Computed values

compound, symmetry, system, method, remark, result
ZrCu2SSeTe, C2/m, "(001) surface, t_film = 14.0 Å", HSE, -, ionization potential 4.6 eV
NbVO4, Pmma, "Hf at the vanadium position, 1 of 4 replaced", mBEEF, doubtful: it includes the strain energy of another functional's geometry, substitution energy -2.4 eV